single Ru adatom on Cu(111) with 0.25 ML Si substituted into the top layer
functional: r2SCAN+rVV10
remark: this method missed its lab check on metal adatoms; functionals disagree on its spin; the added element's arrangement is assumed
E_ad, free-atom reference (negative for exothermic adsorption): -4.057 eV